Q: What does PBE0-D4//rev-vdW-DF2 give for solid Al(C11H22N3Si2)(Me)2 (C11H22N3Si2 has SMILES C[Si](C)(C)[N-]c1cccc(N[Si](C)(C)C)n1) (crystal of discrete molecules packed in P21/c, 4 f.u. in the primitive cell) (remark: the same calculation in rev-vdW-DF2 missed its lab check on differences between like compounds)?
A: The vibrationless sublimation energy Δ_subE at 0 K is 109.6 kJ/mol, the enthalpy of sublimation at 298 K, estimated as the static sublimation energy minus 2RT is 104.7 kJ/mol and the D4 contribution to ΔE_sub (static) is 120.9 kJ/mol.

Q: What does r²SCAN-D4//rev-vdW-DF2 give for the sublimation Ga3(CH4N)3H6(s) → Ga3(CH4N)3H6(g) (CH4N has SMILES C[NH-]) (molecular crystal, space group Pna21, 4 formula units per primitive cell) (remark: the same calculation in rev-vdW-DF2 missed its lab check on differences between like compounds)?
A: The vibrationless sublimation energy Δ_subE at 0 K is 101.0 kJ/mol, the enthalpy of sublimation at 298 K, estimated as the static sublimation energy minus 2RT is 96.0 kJ/mol and the D4 contribution to ΔE_sub (static) is 53.2 kJ/mol.